Simulation summary

Formula  System  Theory  Remark  Overall ESR hyperfine broadening from In, Ga and H nuclei (standard deviation σ) [mT]  rms width of the whole ESR spectrum from In, Ga and H hyperfine coupling with the dominant nucleus omitted [mT]  PR_spin (fraction of cell, ≈170 atoms)
underdense amorphous InGaZnO₄ of density 5.53 g/cm³  O vacancy holding one H (charge 0; as H on metal; the missing O was bonded to 2 In and 1 Zn; nearest metals Zn at 1.9 Å, In at 2.2 Å, In at 2.2 Å, In at 3.2 Å and Zn at 3.2 Å)  r²SCAN  not checked against measurements; a learned potential made the glass; it may ionize in a larger cell; this form is never the stable one in HSE06  882.0  20.3  0.023